crystal; space group; functional; remark; result
trigonal CsYHgBr6; P312, #149; DFT (PBEsol); doubtful; directional harmonic mean hole mass ⟨1/mh*⟩⁻¹ 3.230 m_e
tetragonal SrYNO; P4/mmm, #123; DFT (PBEsol); -; "directional harmonic mean hole mass ⟨1/mh*⟩⁻¹ 0.240 m_e; isotropic shear modulus μ (Hill approximation) 90.20 GPa; polycrystalline Young's modulus (Hill) 219.2 GPa; elastic constant C11 267.7 GPa; elastic constant C12 86.20 GPa"
orthorhombic RbMgCuSe2; Cmme, #67; MS-B86bl; doubtful; directional harmonic mean hole mass ⟨1/mh*⟩⁻¹ 1.355 m_e
CsRbHfBr6; I-4; r2SCAN meta-GGA; doubtful; "directional harmonic mean hole mass ⟨1/mh*⟩⁻¹ 1.313 m_e; isotropic shear modulus μ (Hill approximation) 6.69 GPa; polycrystalline Young's modulus (Hill) 16.94 GPa; frequency of the highest optical mode at Γ in the computed cell 202.1 cm^-1; energy of mixing ΔE_mix (reference states: Rb2HfBr6 and Cs2HfBr6, both in space group I4/m) 1.430 meV/atom; Poisson's ratio (Voigt–Reuss–Hill average) 0.266"
NaLi2As; Fm-3m; mBEEF; -; directional harmonic mean hole mass ⟨1/mh*⟩⁻¹ 0.342 m_e
tetragonal AgAuCaGeTe4; I-4, #82; GAM; doubtful: the gap is so narrow that the bands may be inverted; directional harmonic mean hole mass ⟨1/mh*⟩⁻¹ 0.212 m_e
LuNbO4; P21/c; r2SCAN+D3(BJ)-ATM; -; directional harmonic mean hole mass ⟨1/mh*⟩⁻¹ 0.928 m_e
orthorhombic Cs2ThBr2Cl3I; Fmm2, #42; DFT (PBEsol); -; "directional harmonic mean hole mass ⟨1/mh*⟩⁻¹ 0.950 m_e; frequency of the highest optical mode at Γ in the computed cell 280.6 cm^-1"
BeZn3S4; I-42m; mBJ; -; directional harmonic mean hole mass ⟨1/mh*⟩⁻¹ 0.575 m_e
Be2AuGaSe4; I-42m; v2-sregTM; -; directional harmonic mean hole mass ⟨1/mh*⟩⁻¹ 0.341 m_e
TiV2MoO6; R3; LDA+U; doubtful; "directional harmonic mean hole mass ⟨1/mh*⟩⁻¹ 2.051 m_e; maximum spin magnetic moment on a single atom 2.164 μ_B"
cubic AgBa2ReO6; Fm-3m, #225; vdW-DF-cx; doubtful; directional harmonic mean hole mass ⟨1/mh*⟩⁻¹ 0.647 m_e
CdGa2SiAs4; I-42m; r2SCAN meta-GGA; -; directional harmonic mean hole mass ⟨1/mh*⟩⁻¹ 0.128 m_e
orthorhombic BaSrCdAs2; Cmc21, #36; DFT-LDA; -; directional harmonic mean hole mass ⟨1/mh*⟩⁻¹ 0.213 m_e
rhombohedral GaAl2BAs4; R3m, #160; r2SCAN+SOC; -; directional harmonic mean hole mass ⟨1/mh*⟩⁻¹ 0.152 m_e
orthorhombic BiSbOSe2; Cmc21, #36; r2SCAN+D3(BJ)-ATM; -; directional harmonic mean hole mass ⟨1/mh*⟩⁻¹ 0.505 m_e
monoclinic In2Al4As3PSb2; C2, #5; TPSS; doubtful; directional harmonic mean hole mass ⟨1/mh*⟩⁻¹ 0.168 m_e
tetragonal In3PAs2; I-4m2, #119; r2SCAN meta-GGA; -; directional harmonic mean hole mass ⟨1/mh*⟩⁻¹ 0.071 m_e
tetragonal K5PS; P4/mmm, #123; BEEF-vdW; doubtful; directional harmonic mean hole mass ⟨1/mh*⟩⁻¹ 0.597 m_e
trigonal BaPtTeO6; P312, #149; r2SCAN+D3(BJ); doubtful; directional harmonic mean hole mass ⟨1/mh*⟩⁻¹ 3.827 m_e
monoclinic BaAg2SiTe2SSe; Cm, #8; HLE16; -; directional harmonic mean hole mass ⟨1/mh*⟩⁻¹ 0.663 m_e
orthorhombic ordered Sn0.5Si0.5O2; Pnc2, #30; DFT (PBEsol); doubtful; directional harmonic mean hole mass ⟨1/mh*⟩⁻¹ 1.866 m_e
Mg3BAsO3; P63/mmc; LMBJ; -; directional harmonic mean hole mass ⟨1/mh*⟩⁻¹ 0.417 m_e
Li2InAlS2Se2; C2; DFT (PBEsol); -; "directional harmonic mean hole mass ⟨1/mh*⟩⁻¹ 0.603 m_e; isotropic shear modulus μ (Hill approximation) 17.00 GPa; polycrystalline Young's modulus (Hill) 44.60 GPa; Poisson's ratio (Voigt–Reuss–Hill average) 0.312; longitudinal sound velocity vl (polycrystalline) 4.227 km s⁻¹"